Computed values

PBE0-D3(BJ)//ωB97X-D3(BJ) gives gaseous MoF5(NHMe) (name: pentafluoro(methylamido)molybdenum) (remark: not checked against measurements; the ion is at best metastable) an adiabatic ionization energy of 9.64 eV.